Simulation summary

Task: estimate the r2SCAN+rVV10, from the Fermi surface result for La2H5 [R-3m, No. 166].
Answer: mean plasma energy ħω_p 2.10 eV

Q: What does DFT-PBEsol give for Sr3Tl13 [Im-3m, No. 229] (wavelength: 532, thickness: 10)?
A: The CIELAB b* is 3, the chroma C* is 3, the solar absorptivity of a planar surface is 18 %, the visible light transmittance of a film 10 nm thick is 30 %, the width of the energy window where the principal components of Re ε differ in sign is 0.00 eV and the reflectivity difference ΔR between polarisations at λ = 532 nm is 0 points.

Q: What does DFT-PBEsol give for Pt4Zn3Ge5 [P-43m]?
A: The 300 K nanowire resistivity for a square cross section 8 nm on a side is 43.6 μΩ·cm.

Q: What does DD-r2SCANH with spin-orbit coupling give for Tl2Pb2Ge2O7 [P-3m1, No. 164]?
A: The energy by which the lowest direct gap exceeds the band gap with the DD-r2SCANH functional is 0.06 eV.